crystal  space group  case  experimental value  functional  remark  result
lithium magnesium titanium nitride (Li$_{6}$MgTiN$_{4}$)  P$\bar{4}$3m  -  -  DFT-r2SCAN  -  V/N 9 Å³ per atom
lithium silver silicide (Li$_{2}$AgSi$_{2}$)  I4$_{1}$/amd  -  -  anisotropic Eliashberg theory in PBEsol  -  anisotropic Eliashberg T$_{c}$ 0.0 K
CuAl2-type Zr$_{2}$Rh  -  -  -  r2SCAN+rVV10  -  ρ 8.02 g/cc; formation energy ΔE$_{cp}$ relative to the most competing phases 10 meV per atom; E$_{coh}$ 6.47 eV per atom; Fermi-level density of states 1.37 per eV per atom
Na$_{12}$Ti$_{2}$SiS$_{12}$  P$\bar{4}$2$_{1}$c  gap: HSE06, wavelength: 589, thickness: 500  -  r2SCAN with independent particles and HSE06's gap, at 589 nm  -  refractive index at 589 nm (for photon energies below the direct gap) 2.13; birefringence at 589 nm (if below the direct band gap) 0.052
CuAlCl4  P-42c  -  -  r2SCAN+rVV10  -  net magnetization 0.0 μB/atom
strontium lutetium molybdenum hydride (SrLuMoH$_{7}$)  P3m1  -  -  DFT-r2SCAN  -  V/N 11 Å³ per atom
ThRuSb  P-62m  -  -  DFT-PBEsol  -  ρ$_{ph}$(300 K) along the most conductive axis 93.02 uOhm cm; ρ$_{max}$/ρ$_{min}$ over crystal directions 2.26; ρ$_{ph}$(77 K) from Ziman's resistivity formula 28.98 uOhm cm; phonon-limited (1/ρ)(dρ/dT) at room temperature 0.35 % per K; Drude relaxation time at room temperature 7.2 fs; plasma frequency (PBEsol) 2.14 eV
ruthenium platinum phosphide (RuPtP)  F$\bar{4}$3m  -  -  DFT-r2SCAN  -  theoretical electronic band gap 0.0 eV
CaGe$_{3}$HCl$_{5}$  P3m1  -  -  DFT-r2SCAN  or more  electron effective mass in the heaviest direction 50 m0; largest principal effective mass of holes 50 m0
alpha-BiB3O6  C2  -  refractive index = 1.8111 (at 589 nm, middle principal value)  HSE06, of the electrons alone, at long wavelengths  -  birefringence magnitude 0.156; n 1.756
KBSe2  C2/c  -  -  r2SCAN+rVV10  -  static dielectric constant κ 8
Bi2CdTe4  R-3m  -  -  DFT-HSE06  -  theoretical electronic band gap 0.8 eV
rhombohedral K₃IrCl₆  R-3, rhombohedral  -  -  DFT-r2SCAN  -  net magnetization 0.0 μB/atom
ordered Hf$_{0.75}$Zr$_{0.25}$N  Pm$\bar{3}$m  -  -  DFT-r2SCAN  -  V/N 12 Å³ per atom
zeta-phase Ta$_{4}$C$_{3}$  -  -  -  DFT-r2SCAN  -  formation energy per atom -0.7 eV per atom
calcium magnesium phosphide (Ca$_{2}$MgP$_{2}$)  Pnma  -  -  r2SCAN+rVV10  -  static dielectric constant κ 15
tetrathallium mercury hexaiodide  P4/mnc  -  -  r2SCAN+rVV10  -  net magnetization 0.0 μB/atom
Li$_{3}$Br$_{3}$(ClO$_{2}$)$_{2}$  C2  -  -  derived from perturbation theory for the dielectric response (r2SCAN)  -  birefringence in the layer plane 0.457
platinum silver phosphide (Pt$_{5}$AgP)  P4/mmm  -  -  DFT-r2SCAN  -  V/N 16 Å³ per atom
inverse spinel magnesium thioindate  Imma  -  -  r2SCAN+rVV10, averaged at 300 K  -  avg. m$_{h}$* 1.35 m0
nickel phosphide (NiP$_{8}$)  P1  -  -  DFT-r2SCAN  -  high-frequency dielectric constant 19.13; wavenumber of the softest optical phonon 102 cm⁻¹; maximum phonon frequency ω$_{max}$ at Γ (with NAC) 479 cm⁻¹; maximum principal refractive index n$_{max}$ 4.77; average transverse effective charge of nickel -2.18 e
potassium strontium phosphide (KSrP)  P$\bar{6}$2m  -  -  r2SCAN+rVV10  -  theoretical lowest direct bandgap 1.02 eV
Tl2MgBr4  I4/mmm  -  -  r2SCAN+rVV10  -  formation energy per atom -1.2 eV per atom
MoO$_{3}$·H$_{2}$O  P2$_{1}$  -  H2MoO4 (white, P-1): formation enthalpy = -250 kcal/mol, or -1.549 eV/atom (298 K)  r2SCAN+D4  -  formation energy per atom -1.6 eV per atom
hafnium niobium telluride (HfNb$_{2}$Te$_{2}$)  P4/mmm  wavelength: 633, thickness: 10  -  r2SCAN+rVV10, for the best-conducting or the mean polarisation  -  lowest plasmon resonance energy (max-conductivity or avg. polarization) 19.74 eV
zirconium niobium aluminum carbide (ZrNbAlC)  P$\bar{6}$m2  -  -  phonons alone in PBEsol, at 300 K  -  300 K mean free path of conduction electrons 6.3 nm
niobium copper nitride (Nb$_{2}$CuN)  P6$_{3}$/mmc  -  -  DFT-PBE  -  ρ 7.88 g/cc; formation energy ΔE$_{cp}$ relative to the most competing phases 253 meV per atom; E$_{coh}$ 6.14 eV per atom; Fermi-level density of states 0.51 per eV per atom
rubidium tin tribromide  Pmc2$_{1}$  -  -  r2SCAN+rVV10  -  ρ 4.00 g/cc; formation energy ΔE$_{cp}$ relative to the most competing phases 38 meV per atom; E$_{coh}$ 3.05 eV per atom
rubidium lithium gallium oxide (Rb$_{4}$LiGaO$_{4}$)  I222  -  -  DFT-HSE06  -  theoretical electronic band gap 4.3 eV
Ba$_{3}$MoO$_{3}$N$_{2}$  I4cm  temperature: 300  -  Boltzmann equation in r2SCAN+rVV10  -  direction-averaged lattice contribution to the thermal conductivity at room temperature from Boltzmann transport theory at the r2SCAN level 1.46 W/(m K)
BaRh3Cd2  P6/mmm  -  -  DFT-r2SCAN  -  net magnetization 0.0 μB/atom
Cs$_{4}$Pd$_{3}$Se$_{2}$Br$_{6}$  C2/m  -  -  r2SCAN+rVV10  -  theoretical electronic band gap 1.7 eV